Computed values

- orthorhombic Sr2TaNO3 in Cmcm: MACE-MPA-0 (machine-learned potential) ΔHf -2.65 eV/atom
- tetragonal Zr4TiZn in P4/mmm: GGA-PBEsol ΔHf -0.06 eV/atom
- orthorhombic Ta2CoIrGe2 in Pmc21: BLYP (remark: doubtful: it includes the strain energy of another functional's geometry) ΔHf -0.18 eV/atom
- orthorhombic Zr12Mn2CuAu in Cmmm: GGA-PBEsol ΔHf -0.11 eV/atom
- rhombohedral Ir3NiB3 in R-3: HSE ΔHf -0.25 eV/atom
- rhombohedral In4Ga3As4Sb3 in R3m: N12 ΔHf -0.12 eV/atom
- monoclinic ordered PbSi3.5Ge0.5 in Cm: PET-OMAD-S (machine-learned potential) ΔHf 0.21 eV/atom
- tetragonal Ru2RhAl3 in P4/mmm: WC (remark: doubtful: it includes the strain energy of another functional's geometry) ΔHf -0.78 eV/atom